Computed values

## Pd<sub>5</sub>AgP (P4/mmm, tetragonal)
WC results
density of states N(E) averaged over approximately E<sub>F</sub> ± 0.2 eV: 0.458 states/eV per atom

## ScAuTe<sub>2</sub> (R-3m, rhombohedral), in the unit cell of ScInTe<sub>2</sub>
vdW-DF results
density of states N(E) averaged over approximately E<sub>F</sub> ± 0.2 eV: 0.299 states/eV per atom
Fermi velocity averaged over the Fermi surface: 2.624 10⁵ m/s

## HfWAg (P4/nmm, tetragonal)
DFT (r2SCAN) results
density of states N(E) averaged over approximately E<sub>F</sub> ± 0.2 eV: 0.428 states/eV per atom

## Co<sub>2</sub>Pt<sub>7</sub> (P-31m, trigonal)
LDA (VWN) results
density of states N(E) averaged over approximately E<sub>F</sub> ± 0.2 eV: 1.235 states/eV per atom
spin polarization near the Fermi level: -35.66 %
maximum spin magnetic moment on a single atom: 2.001 Bohr magnetons

## TaNiSi<sub>3</sub> (Cmmm, orthorhombic)
r2SCAN+rVV10 results
density of states N(E) averaged over approximately E<sub>F</sub> ± 0.2 eV: 0.443 states/eV per atom

## TiZnGa (P6<sub>3</sub>/mmc, hexagonal)
HSE12s results
density of states N(E) averaged over approximately E<sub>F</sub> ± 0.2 eV: 0.227 states/eV per atom
modulus of rigidity (Hill average): 84.27 GPa
E<sub>VRH</sub>: 205.3 GPa
elastic tensor component C<sub>11</sub>: 235.9 GPa
elastic tensor component C<sub>12</sub>: 82.27 GPa
elastic tensor component C<sub>13</sub>: 56.59 GPa

## Pd<sub>5</sub>Cu<sub>3</sub> (P4/mmm, tetragonal), +2.25% [100]/[001] shear strain
r2SCAN+SOC results
density of states N(E) averaged over approximately E<sub>F</sub> ± 0.2 eV: 0.917 states/eV per atom

## PtNi2Ga (I-4m2)
MS1 results
density of states N(E) averaged over approximately E<sub>F</sub> ± 0.2 eV: 1.328 states/eV per atom
Fermi velocity averaged over the Fermi surface: 2.135 10⁵ m/s

## Ge<sub>2</sub>SiC<sub>2</sub> (Ima2, orthorhombic)
DFT (r2SCAN) results
density of states N(E) averaged over approximately E<sub>F</sub> ± 0.2 eV: 0.300 states/eV per atom

## Hg<sub>2</sub>Y<sub>3</sub> (P4/mmm, tetragonal), under 6 GPa
OFR2 results
density of states N(E) averaged over approximately E<sub>F</sub> ± 0.2 eV: 1.108 states/eV per atom

## ZnHfNbC (P2/m, monoclinic), in the unit cell of MgHfNbC
r2SCAN+SOC results
density of states N(E) averaged over approximately E<sub>F</sub> ± 0.2 eV: 0.529 states/eV per atom

## MnSi (Pm-3m, cubic)
DFT (r2SCAN) results
density of states N(E) averaged over approximately E<sub>F</sub> ± 0.2 eV: 0.938 states/eV per atom
Fermi velocity averaged over the Fermi surface: 4.067 10⁵ m/s
modulus of rigidity (Hill average): 127.0 GPa
E<sub>VRH</sub>: 326.6 GPa
elastic tensor component C<sub>11</sub>: 386.0 GPa
elastic tensor component C<sub>12</sub>: 188.7 GPa